Computed values

V_OH defect (one H inside an O vacancy) in a-In-Ga-Zn-O with In:Ga:Zn = 2:1:1, Fermi level at the CBM, ½O2 and ½H2 as reference states, averaged over 3 sites with 1 In and 2 Ga as nearest neighbors by HSE06 (remark: a learned potential made the glass; not checked against measurements; some of its traps are shallow in r2SCAN, and may ionise in a larger cell) → defect formation energy E^f[X^q] for q = -1 4.72 eV